Calculated properties

interstitial O at the (111) twin boundary in MnP-type NiSi, one solute atom per 1.14 nm²
functional: DFT (PBEsol)
remark: not checked against measurements
segregation energy from its most stable form, which pushes one Ni off its site into an interstice, in bulk NiSi (negative if bound) (most stable site): -1.68 eV